{"formula": "Pb2CdSeTe2", "sg": "Imm2", "xc": "HSE06", "calculated energy band gap [eV]": 0.19}
{"formula": "In2GaAlAs3P", "sg": "Cm", "case": "+1% biaxial strain in the (001) plane", "xc": "PBEsol", "calculated energy band gap [eV]": 0.42}